Computed values

Task: estimate the r2SCAN-D4/SMD//B3LYP-D4 with 12 explicit outer waters result for [MoO₂(O₂)(H₂O)₂](aq) + H₂O₂(aq) = [MoO(O₂)₂(H₂O)₂](aq) + H₂O (ligand, in any protonation state: peroxide) (remark: not checked against measurements, and ωB97M-V/SMD's mean absolute error on binding constants is 1.8 log units).
Answer: decimal logarithm of the equilibrium constant K at 25 °C 5.9

Task: estimate the r2SCAN-D4/SMD//B3LYP-D4 with no outer waters result for the solution-phase reaction HF + [TiOF(OH)₃]²⁻ → H₂O + [TiOF₂(OH)₂]²⁻ (solvent: water) (remark: not checked against measurements, and ωB97M-V/SMD's mean absolute error on binding constants is 8.1 log units).
Answer: decimal logarithm of the equilibrium constant K at 25 °C 12.4

Task: estimate the ωB97M-V/SMD//B3LYP-D4 with 12 explicit outer waters result for the reaction of [Ti(OH)₄(H₂O)₂] with C₅H₈O₂ in water to give [Ti(C₅H₇O₂)(OH)₃(H₂O)] and 2 H₂O (ligand, in any protonation state: acetylacetonate) (remark: not checked against measurements, and ωB97M-V/SMD's mean absolute error on binding constants is 1.8 log units).
Answer: decimal logarithm of the equilibrium constant K at 25 °C 7.8 and standard molar Gibbs energy of reaction at 25 °C -44.7 kJ mol⁻¹

Task: estimate the r2SCAN-D4/SMD//B3LYP-D4 with 12 explicit outer waters result for the ligand-exchange equilibrium [Sb(OH)₄]⁻ + C₃H₄O₄ ⇌ [Sb(C₃H₂O₄)(OH)₂(H₂O)]⁻ + H₂O in water (ligand, in any protonation state: malonate) (remark: not checked against measurements, and ωB97M-V/SMD's mean absolute error on binding constants is 1.8 log units).
Answer: decimal logarithm of the equilibrium constant K at 25 °C 6.5

Task: estimate the r2SCAN-D4/SMD//B3LYP-D4 with no outer waters and a literature proton hydration energy result for the reaction of [WO(OH)₃(H₂O)₂] with H⁺ and Cl⁻ in water to give [WOCl(OH)₂(H₂O)₂] and H₂O (remark: not checked against measurements, and ωB97M-V/SMD's mean absolute error on binding constants is 8.1 log units).
Answer: decimal logarithm of the equilibrium constant K at 25 °C 10.1

Q: What does PBE0-D3(BJ)/SMD//B3LYP-D4 with no outer waters give for [CrO₂F(OH)](aq) + HF(aq) = [CrO₂F₂](aq) + H₂O (remark: not checked against measurements, and ωB97M-V/SMD's mean absolute error on binding constants is 8.1 log units)?
A: The decimal logarithm of the equilibrium constant K at 25 °C is -2.3.

Task: estimate the PBE0-D3(BJ)/SMD//B3LYP-D4 with no outer waters result for the aqueous-phase ligand substitution step [TiO(H₂O)₅]²⁺ + C₂H₅NO₂ ⇄ [TiO(C₂H₅NO₂)(H₂O)₄]²⁺ + H₂O (ligand, in any protonation state: glycinate) (remark: not checked against measurements, and ωB97M-V/SMD's mean absolute error on binding constants is 8.1 log units).
Answer: decimal logarithm of the equilibrium constant K at 25 °C 5.0

Task: estimate the LC-ωPBE-D3(BJ)/SMD//B3LYP-D4 with no outer waters result for [Hf(C₂H₃O₂)(OH)₃(H₂O)₂](aq) + C₂H₄O₂(aq) = [Hf(C₂H₃O₂)₂(OH)₂(H₂O)₂](aq) + H₂O (ligand, in any protonation state: acetate) (remark: not checked against measurements, and ωB97M-V/SMD's mean absolute error on binding constants is 8.1 log units).
Answer: decimal logarithm of the equilibrium constant K at 25 °C 2.3

Q: What does ωB97M-V/SMD//B3LYP-D4 with no outer waters give for the ligand-exchange equilibrium [Ge(OH)₅]⁻ + C₂H₂O₄ ⇌ [Ge(C₂O₄)(OH)₃(H₂O)]⁻ + H₂O in water (ligand, in any protonation state: oxalate) (remark: not checked against measurements, and ωB97M-V/SMD's mean absolute error on binding constants is 8.1 log units)?
A: The decimal logarithm of the equilibrium constant K at 25 °C is 12.6 and the standard molar Gibbs energy of reaction at 25 °C is -72.1 kJ mol⁻¹.

Q: What does r2SCAN-D4/SMD//B3LYP-D4 with 12 explicit outer waters give for the aqueous equilibrium [VO(OH)3] + Cl⁻ + H2O + H⁺ ⇌ [VO2Cl(H2O)3] (remark: not checked against measurements, and ωB97M-V/SMD's mean absolute error on binding constants is 1.8 log units)?
A: The decimal logarithm of the equilibrium constant K at 25 °C is -6.8.

Q: What does PBE0-D3(BJ)/SMD//B3LYP-D4 with no outer waters give for the ligand-exchange equilibrium [VO₂(OH)₂]⁻ + H₄SiO₄ ⇌ [VO₂(H₃SiO₄)(OH)]⁻ + H₂O in water (ligand, in any protonation state: silicate) (remark: not checked against measurements, and ωB97M-V/SMD's mean absolute error on binding constants is 8.1 log units)?
A: The decimal logarithm of the equilibrium constant K at 25 °C is 2.2.

Task: estimate the ωB97M-V/C-PCM//B3LYP-D4 with no outer waters and a literature proton hydration energy result for the aqueous equilibrium [TiCl3(OH)(H2O)2] + Cl⁻ + H⁺ ⇌ [TiCl4(H2O)2] + H2O (remark: not checked against measurements, and ωB97M-V/SMD's mean absolute error on binding constants is 8.1 log units).
Answer: decimal logarithm of the equilibrium constant K at 25 °C -6.5